Calculated properties

| compound | system | functional | remark | ΔRA relative to the clean boundary [fΩ m²] | specific resistance [fΩ m²] | mean electron reflection probability [%] | areal Landauer conductance [×10¹⁵ S/m²] |
|---|---|---|---|---|---|---|---|
| N at the grain boundary of a Σ3 (110) twist bicrystal of bcc W | at interstitial sites, 4.69 atoms nm⁻² of solute | r2SCAN + Landauer transport | this method missed its lab check on pure metals' clean boundaries; the functionals differ widely on the added resistance; may not be converged | -0.080 | 1.42 | 53.4 | 0.3747 |
| tungsten impurity at a Σ13 (431)/[-111] symmetric tilt grain boundary in face-centered cubic copper | substitutional at Cu site, 3.07 solute atoms/nm² | LAK + Landauer transport | the same calculation in r2SCAN missed its lab check on pure metals' clean boundaries; may not be converged | 0.828 | 0.975 | 52.9 | 0.5430 |
| Mg at the Σ11 (113)[1-10] symmetric tilt grain boundary in bcc Mo | substituting for Mo, 3.04 solute atoms per nm² | PBEsol + Landauer transport | the same calculation in r2SCAN missed its lab check on pure metals' clean boundaries; may not be converged | 0.182 | 0.998 | 55.7 | 0.5576 |
| Si substituting for Cu at the Σ5 (310)[001] symmetric tilt grain boundary in θ-CuAl2 | 2.2 solute atoms per nm² | LAK + Landauer transport | the same calculation in r2SCAN missed its lab check on pure metals' clean boundaries; may include another fault beside the boundary; the solute hardly binds there; the solute's site lies off the boundary plane; may not be converged | 0.132 | 0.656 | 37.3 | 0.5690 |
| Sn substituting for Ni at the Σ3 (111)[1-10] symmetric tilt grain boundary in CsCl-type NiAl | solute coverage 3.52 atoms/nm² | PBEsol + Landauer transport | the same calculation in r2SCAN missed its lab check on pure metals' clean boundaries; may not be converged | 0.4 | 1.08 | 53.9 | 0.4996 |
| fcc Ir Σ5(001) twist GB with Mg solute | substitutional at Ir site, 1.35 solute atoms/nm² | PBEsol + Landauer transport | the same calculation in r2SCAN missed its lab check on pure metals' clean boundaries; may not be converged | 0.089 | 0.690 | 58.5 | 0.8475 |
| Mg substituting for Si at the (131) twin boundary in C54 TiSi2 | 2.74 solute atoms per nm², with a the shortest axis and c the longest | r2SCAN + Landauer transport | this method missed its lab check on pure metals' clean boundaries; may not be converged | -0.15 | 1.79 | 52.7 | 0.2947 |
| Ag at the (20-21)[1-210] symmetric tilt grain boundary in hcp Ru | substitutional at Ru site, 4.18 solute atoms/nm² | LAK + Landauer transport | the same calculation in r2SCAN missed its lab check on pure metals' clean boundaries; may not be converged | 0.244 | 0.710 | 51.7 | 0.7271 |
| Mn substituted on the Sc site at the Al3Sc (L1₂) Σ3 (112)[1-10] symmetric tilt boundary | solute coverage 0.61 atoms/nm² | PBEsol + Landauer transport | the same calculation in r2SCAN missed its lab check on pure metals' clean boundaries; what a magnetic solute adds depends strongly on the functional; may not be converged | 0.1 | 1.84 | 50.9 | 0.2769 |
| Ni at the Σ5 [001] symmetric tilt grain boundary with (310) boundary plane in fcc Al | at interstitial sites, 3.96 atoms nm⁻² of solute | PBEsol + Landauer transport | the same calculation in r2SCAN missed its lab check on pure metals' clean boundaries; may not be converged | 0.099 | 0.417 | 38.7 | 0.9288 |
| manganese substituted for silicon at the (111) twin boundary in MnP-structured NiSi | solute coverage 0.88 atoms/nm² | PBEsol + Landauer transport | the same calculation in r2SCAN missed its lab check on pure metals' clean boundaries; the solute hardly binds there; the solute's site lies off the boundary plane; what a magnetic solute adds depends strongly on the functional; may not be converged | 0.050 | 1.52 | 48.5 | 0.3197 |